First-principles data

optB88-vdW predicts that W_Sr (site 1 of 2) in LiO9Ru2Sr3 (P-3, trigonal) (1/9 substitution) has a density of electronic states g(E) within roughly 0.4 eV on either side of the Fermi level of 0.503 states/eV per atom.
AM05 predicts that Ag2CaMg4 (P42/mnm, tetragonal) has a density of electronic states g(E) within roughly 0.4 eV on either side of the Fermi level of 0.404 states/eV per atom.
DFT-PBEsol gives a (0 1 0) slab of indium orthoniobate (P2/c, monoclinic) (d_slab = 17.4 Å) a surface energy σ of 0.79 J/m^2.
DFT-r2SCAN gives a (1 0 0) slab of BiPd2Sr (Pna21, orthorhombic) (d_slab = 11.6 Å) a density of electronic states g(E) within roughly 0.2 eV on either side of the Fermi level of 0.300 states/eV per atom.
DFT-r2SCAN predicts that a (11-20) slab of As2HfNi2 (P-3m1, trigonal) (d_slab = 7.9 Å) has a mean nearest-neighbour distance of 2.361 angstrom, an extent of the slab's atomic coordinates along the surface normal of 6.316 angstrom and a separation of the closest pair of atoms of 2.247 angstrom.
PET-OMat-S (machine-learned potential) gives Sc2LiAgSe4 (Ima2) a mean atomic volume of 21.7 A^3/atom.
DFT (LDA) predicts that a sheet of HfZrTaS6 has a density of electronic states g(E) within roughly 0.4 eV on either side of the Fermi level of 0.402 states/eV per atom.
DFT-r2SCAN predicts that a (1 0 0) slab of AlBInP3 (Pmn21, orthorhombic) (d_slab = 11.1 Å) has a calculated E_g (direct) of 1.427 eV.
DFT-HSE06 gives a neutral Sc-on-Ba antisite (site 2 of 2) in Ba3ScFe2O9 (P-3m1) (30-atom cell, from the pure elements) (remark: doubtful: it includes the strain energy of another functional's geometry) a defect formation energy of -2.72 eV.
DFT-PBEsol gives a neutral Hf-on-Al antisite in Hf2IrAl3 (R-3m) (24-atom cell) a density of electronic states g(E) within roughly 0.4 eV on either side of the Fermi level of 0.718 states/eV per atom.
DFT-r2SCAN gives the (110) surface of TaNb4Mo5 (P4/mmm) (4.5 Å film) a calculated VBM–CBM gap of 0.00 eV.
MACE-MPA-0 (machine-learned potential) predicts that Fe2Mn2NiPt (Amm2, orthorhombic) has a mean atomic volume of 12.7 A^3/atom.
SevenNet-0 (machine-learned potential) gives a neutral Ge-on-Si antisite (site 2 of 2) in Ge5Si2C (Cm) (32-atom cell, from the pure elements) a defect formation energy of 0.02 eV.
r²SCAN+rVV10 gives Pd substituting for Co in Fe5CoPt4 (Pmmm) (1 in 4) (remark: doubtful: it includes the strain energy of another functional's geometry) an energy of substitution of -0.33 eV.
DD-RSH-CAM gives Bi_S (site 2 of 2) in ordered CdS0.5Se0.5 (Pmm2, orthorhombic) (1/6 substitution) a net magnetic moment of the simulation cell (spin only) of 1 Bohr magnetons and a max. atomic spin moment m_s of 0.342 Bohr magnetons.
vdW-DF-C09 gives a (1 1 0) slab of Ag3Al7 (C2/m, monoclinic) (d_slab = 5.8 Å) (remark: doubtful: it includes the strain energy of another functional's geometry) a surface energy σ of 1.18 J/m^2.
HISS predicts that ordered In0.125Ga0.875 (I4/mmm, tetragonal) (remark: doubtful: it includes the strain energy of another functional's geometry) has a mixing energy relative to In and Ga in the I4/mmm structure of 26.87 meV/atom.
r²SCAN+rVV10 predicts that Ir7Mn (I4/mmm, tetragonal) has a density of electronic states g(E) within roughly 0.4 eV on either side of the Fermi level of 0.890 states/eV per atom and a max. atomic spin moment m_s of 3.702 Bohr magnetons.
HISS gives the (11-20) surface of CaSb (R3m) (9.7 Å film) a calculated VBM–CBM gap of 0.55 eV.
rev-vdW-DF2 gives Bi2SSeTe (C2/m, monoclinic) a mixing energy relative to Bi2Te2S and Bi2Se2S in the C2/m structure of 2.567 meV/atom.
r²SCAN+SOC gives a (1 0 0) slab of GeTaY (P4/nmm, tetragonal) (d_slab = 6.0 Å) a density of electronic states g(E) within roughly 0.2 eV on either side of the Fermi level of 1.115 states/eV per atom.
HISS gives Y_Sn in delta-AuSn (P63/mmc, hexagonal) (Y doping level: 12.5%) a density of electronic states g(E) within roughly 0.4 eV on either side of the Fermi level of 0.298 states/eV per atom.
DFT-r2SCAN gives a (1 0 0) slab of FPRuSr (P4/nmm, tetragonal) (d_slab = 6.0 Å) a surface energy σ of 1.35 J/m^2.
evGW0@r²SCAN predicts that Cu2LaO2Te2Y (P4mm, tetragonal) has a calculated largest gap near E_F of 1.945 eV and a calculated energy gap between occupied and unoccupied states of 1.945 eV.